{"formula": "Hf5Rh2In4 intermetallic", "sg": "#55", "case": "r²SCAN geometry, c < a < b setting", "xc": "r2SCAN + SOC", "average Fermi velocity [×10⁵ m/s]": 5.20}
{"formula": "a free-standing (011) film of 8 cation layers cut from monoclinic (P21/c) HfO2", "case": "2×1 cell, bare", "xc": "one-shot HSE06 on r2SCAN+rVV10 orbitals and geometries", "remark": "not checked against measurements", "surface energy (mean of both faces) [J/m^2]": 1.61, "energy with respect to the bulk monoclinic (P21/c) phase [meV per cation]": 469.3}
{"formula": "a free-standing (010) film of 6 cation layers cut from antipolar orthorhombic (Pbca) Hf0.5Zr0.5O2", "case": "indexed on a 10.0 × 5.2 × 5.1 Å cell, Hf and Zr in alternate planes, with 5 H2O taken up on each face per 51 Å² cell", "xc": "r2SCAN+rVV10", "remark": "not checked against measurements; some molecules are loosely bound and turn easily; sensitive to the arrangement of H", "mean Bader charge of H2O bound to no cations (at the face with the higher vacuum level) [e]": -0.02}
{"formula": "a-InGaZnO4 (cooling rate 3 K/ps)", "case": "Zn atom (bonded to 4 O at 1.86 to 2.09 Å), pristine structure from quench run 2", "xc": "LAK on r2SCAN geometries", "remark": "such values missed their lab check; a learned potential made the glass", "⁶⁷Zn NMR quadrupolar coupling parameter C_Q [MHz]": -26.8}
{"formula": "Si(111) terminated with one Cl per outermost Si atom", "case": "etch step (*Si)SiCl3 + *Si-Cl → *Si-*Si + SiCl4(g), where the two that stay were already bonded before the step (SiCl4 leaving, with a neighbour's Cl; once the site has reacted with 2 HCl), surface unit cell of 1.15 nm²", "xc": "HSE06-D3(BJ)//r2SCAN+rVV10", "remark": "not checked against measurements; includes the strain of a crowded layer", "ΔE_rxn (separated products, best site found) [eV]": 0.13, "energy change of the surface reaction up to the adsorbed products, without desorption [eV]": -0.53}
{"formula": "elementary step CH3CH2CH2CH3* → CH3CH2CH2CH2* + H* at the Al/Sc-terminated (111) surface of Al3Sc", "xc": "harmonic transition-state theory on r2SCAN+rVV10//rev-vdW-DF2", "remark": "the same calculation in rev-vdW-DF2 missed its lab check on barriers", "log10 of the forward rate constant in s⁻¹ at 200 °C": -0.1, "log10 of the forward rate constant in s⁻¹ at 300 °C": 2.0, "log10 of the forward rate constant in s⁻¹ at 400 °C": 3.5, "log10(k_rev/s⁻¹) at 300 °C, per site at unit coverages": 2.0, "base-10 logarithm of the reactive sticking coefficient at 300 °C": -10.2}
{"formula": "Ruddlesden-Popper Sr3Ti2O7 in which La occupies 2 of the Sr sites and Al occupies 2 of the Ti sites in each 2-formula-unit cell", "case": "lowest arrangement found, stress-free, space group Cmcm, the ideal Ruddlesden-Popper cell's axes a ≤ b", "xc": "r2SCAN+rVV10", "remark": "not checked against measurements", "lattice constant a [Å]": 3.820, "b [Å]": 3.820, "c lattice parameter [Å]": 20.220, "volume per formula unit [Å³]": 147.51, "average cation–anion–cation bond angle between linked octahedra [°]": 174.2}
{"formula": "free-standing (0001) film of 5 cation layers cut from layered hexagonal (P63/mmc) GaN", "case": "3.3 x 3.3 x 4.7 Å reference cell for hkl, uncovered surfaces", "xc": "one-shot HSE06 on r2SCAN+rVV10 orbitals and geometries", "remark": "not checked against measurements", "surface energy (mean of both faces) [J/m^2]": 0.32, "excess energy over wurtzite bulk (P63mc) [meV per cation]": 570.2, "energy of the crystal that it was cut from relative to the bulk wurtzite (P63mc) phase [meV per cation]": 494.8}
{"formula": "isolated CO molecule on defect-free, free-standing hexagonal bilayer SiO2", "case": "at the top of the permeation barrier", "xc": "r2SCAN+rVV10", "maximum guest harmonic frequency in the rigid-sheet approximation [cm-1]": 2201, "guest harmonic frequency ω (mode 2 in descending order, sheet held rigid) [cm-1]": 253, "3rd highest guest harmonic frequency in the rigid-membrane approximation [cm-1]": 250, "ν_harm of the permeant's 4th highest vibration with the membrane immobilised [cm-1]": 188, "ν_harm of the permeant's 5th highest vibration with the membrane immobilised [cm-1]": 185, "imaginary frequency along the path in the rigid-sheet approximation [cm-1]": 109}
{"formula": "bare Rh(111) surface", "case": "N atom (in C8H24N4Ta; bonded to 2 C and Ta, and to Rh of the surface; one of 2 alike) of reacted Ta(NMe2)5 (split into C8H24N4Ta (on Rh) and C2H6N (on Rh)), adsorbed at a surface density of 1.01 × 10¹⁴ per cm²", "xc": "RPBE ΔSCF on r2SCAN+rVV10 geometries", "remark": "not checked against measurements; other products may be lower", "ΔE_B(N 1s) relative to the site-averaged E_B of N bound to 2 C and Ta in PDMAT vapor, after adding the adsorbate-free surface's work function [eV]": 0.57}
{"formula": "magnesium interstitial in amorphous Al2O3", "case": "cell average, taking the minimum-energy configuration from each cell", "xc": "PBEsol on r2SCAN geometries", "remark": "not checked against measurements; a learned potential made the glass; charge or spin leaves the guest in some cells; a charge between them is left out, as it didn't stay on the guest", "(0/+2) charge transition level above the VBM [eV]": 3.07}
{"formula": "the reaction Si2Cl6* → SiCl2SiCl3* + Cl* on Si-terminated PtSi(011) (axes b < a < c)", "xc": "RPBE//rev-vdW-DF2", "remark": "the reactant is unbound in this method, so this means little", "activation energy (E_a) relative to the adsorbed reactant state [eV]": 0.84}
{"formula": "YBi2Cu2O4Se2", "sg": "I4/mmm", "case": "r2SCAN structure", "xc": "r2SCAN + SOC + Boltzmann transport with a constant mean free path", "remark": "not checked against measurements", "transverse orbital magnetoresistance Δρ/ρ at Bλ = 100 T nm (averaged over three axes) [%]": 1.5, "transverse orbital magnetoresistance Δρ/ρ at Bλ = 1000 T nm (averaged over three axes) [%]": 48, "longitudinal orbital MR (three-axis average, field × mean free path = 100 T nm) [%]": 0.23, "longitudinal orbital MR (three-axis average, field × mean free path = 1000 T nm) [%]": 5.0}
{"formula": "hydrogen at the (11-23)[1-100] symmetric tilt grain boundary in hcp ruthenium", "case": "area per solute atom of 0.83 nm²", "xc": "RPBE", "remark": "the same calculation in r2SCAN missed its lab check", "E_seg,min (from a bulk Ru interstitial site, negative if bound) [eV]": -0.19}
{"formula": "a-In–Ga–Zn–O with cation ratio In:Ga:Zn = 2:1:1", "case": "O atom (bonded to 2 Ga; to 1 In and 2 Ga without the defect; 3.49 Å from the defect) at an O vacancy (charge +2; the missing O was bonded to 1 In and 2 Ga; nearest metals In at 2.1 Å, Ga at 2.6 Å, Ga at 2.7 Å, Zn at 3.2 Å and In at 3.3 Å)", "xc": "r²SCAN", "remark": "not checked against measurements; a learned potential made the glass; without the cell's charged background, about 0.2 eV higher per unit of positive charge; with the core hole its sign may differ", "initial-state O 1s binding energy relative to the average for oxygen in the defect-free film [eV]": -0.22, "O 1s BE shift (initial state only, same atom, defective minus pristine) [eV]": -0.11}
{"formula": "a parallel bilayer of HfSe2 on ZrSe2 in AbC BcA stacking", "case": "sites lettered from the bottom, anions in capitals, strained to a common lattice", "xc": "HSE06-D3(BJ) on r2SCAN+rVV10 geometries", "remark": "not checked against measurements", "dipole potential step (upper vacuum relative to lower vacuum) [mV]": 13.3}
{"formula": "surface dissociation step H2(ad) → 2 H(ad) on cobalt(0001)", "xc": "optB88-vdW//rev-vdW-DF2", "remark": "the same calculation in rev-vdW-DF2 missed its lab check; a stray imaginary mode, so a lower structure may lie near; it probably has a faster way to split; DFT didn't follow the whole path", "activation energy (E_a) relative to the adsorbed reactant state [eV]": 0.21, "apparent activation energy relative to the gas-phase reactant [eV]": -0.01}
{"formula": "a Ge dangling bond (backed by two Si and one Ge) near the interface of SiO2 on relaxed Si0.75Ge0.25(001)", "case": "0.9 Å into the Si0.75Ge0.25 from interface 1", "xc": "HSE06", "remark": "one site in one model", "total spin magnetization in charge state -1 [Bohr magnetons]": 0.00, "length of the shortest bond formed by the Ge atom, with Si, charge state -1 [Å]": 2.45, "IAO partial charge on Ge (charge state -1) [e]": -0.31}
{"formula": "4H-SiC", "sg": "P63mc", "case": "interstitial Co, 4H polytype, charge +1, spin 1, about C3v symmetry, nucleus: Co with 6 C at 2.12 to 2.29 Å and 6 Si at 2.12 to 2.53 Å, part of the defect and with the most spin", "xc": "r2SCAN on HSE06 geometries", "remark": "transition-metal guests' couplings missed their lab check; the orbital term is left out, and may be large; in a test radical the isotropic part was over 25% off the all-electron value", "isotropic hyperfine coupling constant of ⁵⁹Co [MHz]": -131, "⁵⁹Co dipolar hyperfine term A_dip (A_∥ = A_iso + 2A_dip) [MHz]": -3.35}
{"formula": "gas-phase dissociative electron attachment e⁻ + Te(SiMe3)Cl → TeCl⁻ + SiMe3", "xc": "ωB97M-V//ωB97X-D3(BJ)", "remark": "not checked against measurements", "thermochemical threshold E_th(0 K) [eV]": 0.60}
{"formula": "amorphous InGaO_x (In/Ga = 1/1)", "case": "In atom (bonded to 5 O; 2.57 Å from the defect) at an O vacancy (charge 0; the missing O was bonded to 3 In; nearest metals In at 1.7 Å, In at 1.9 Å, In at 2.6 Å, Ga at 3.4 Å and Ga at 3.5 Å)", "xc": "r²SCAN", "remark": "not checked against measurements; a learned potential made the glass; with the core hole its sign may differ", "initial-state In 1s binding energy relative to the average for indium in the defect-free film [eV]": -0.03, "In 1s BE shift (initial state only, same atom, defective minus pristine) [eV]": 0.33}
{"formula": "reaction Al(C2H5)2(EtCp)* → Al(C2H5)2* + (EtCp)* on Al/Co-terminated CoAl(110)", "xc": "harmonic transition-state theory on RPBE//rev-vdW-DF2", "remark": "may include the slab's own magnetism", "log10 of the forward rate constant in s⁻¹ at 200 °C": 12.7, "log10 of the forward rate constant in s⁻¹ at 300 °C": 13.0, "log10 of the forward rate constant in s⁻¹ at 400 °C": 13.1, "log10(k_rev/s⁻¹) at 300 °C, per site at unit coverages": 8.5, "base-10 logarithm of the reactive sticking coefficient at 300 °C": -3.3}
{"formula": "Zr-doped o-HfO2 (Pca2₁) at 50% of the cation sites, with the dopants layered in successive adjacent cation planes perpendicular to b", "case": "unclamped Hf16Zr16O64 supercell, homogeneous polarization inversion via centrosymmetric Pbcm, O shifting across the cation planes", "xc": "HSE06 on r2SCAN+rVV10 geometries", "remark": "not checked against measurements", "energy barrier to polarisation reversal, ΔE_b [meV per formula unit]": 182.5}
{"formula": "the aqueous equilibrium [WO2F(OH)2(H2O)]⁻ + HF ⇌ [WO2F2(OH)(H2O)]⁻ + H2O", "xc": "LC-ωPBE-D3(BJ)/SMD//B3LYP-D4 with no outer waters", "remark": "not checked against measurements, and ωB97M-V/SMD's mean absolute error on binding constants is 8.1 log units", "logarithm of the equilibrium constant (log_10 K) at 25 °C": 8.6}